{"compound": "orthorhombic PdAuSn8 (010) surface", "space_group": "C222, #21", "system": "17.7 Å slab", "method": "RPBE", "near-Fermi-level density of states (DOS, window half-width ≈ 0.2 eV) [states/eV per atom]": 0.460}
{"compound": "cubic Ta (110) surface", "space_group": "Im-3m, #229", "system": "9.4 Å slab", "method": "PBEsol", "near-Fermi-level density of states (DOS, window half-width ≈ 0.2 eV) [states/eV per atom]": 1.327}
{"compound": "hexagonal ordered Mo0.5W0.5N", "space_group": "P-6m2, #187", "method": "r²SCAN", "near-Fermi-level density of states (DOS, window half-width ≈ 0.2 eV) [states/eV per atom]": 0.518, "Fermi velocity averaged over the Fermi surface [10⁵ m/s]": 6.345}
{"compound": "TiCo2Hg", "space_group": "Fm-3m", "system": "(110) surface, 8.6 Å film", "method": "RPBE", "near-Fermi-level density of states (DOS, window half-width ≈ 0.2 eV) [states/eV per atom]": 0.988}
{"compound": "tetragonal ThRh2Si2 (100) surface", "space_group": "I4/mmm, #139", "system": "6.1 Å slab", "method": "r²SCAN", "near-Fermi-level density of states (DOS, window half-width ≈ 0.2 eV) [states/eV per atom]": 0.729}
{"compound": "orthorhombic Li2CuO2", "space_group": "Immm, #71", "method": "r²SCAN", "near-Fermi-level density of states (DOS, window half-width ≈ 0.2 eV) [states/eV per atom]": 0.605}
{"compound": "MoB2", "system": "(11-20)-oriented film, with a thickness of about 11 Å", "method": "r²SCAN", "near-Fermi-level density of states (DOS, window half-width ≈ 0.2 eV) [states/eV per atom]": 0.472}
{"compound": "orthorhombic V3GeN (110) surface", "space_group": "Cmcm, #63", "system": "11.5 Å slab", "method": "WC", "near-Fermi-level density of states (DOS, window half-width ≈ 0.2 eV) [states/eV per atom]": 0.824}